Calculated properties

V<sub>4</sub>Ni<sub>3</sub> [P6/mmm]
functional: DFT-PBEsol
energy of formation: -0.21 eV per atom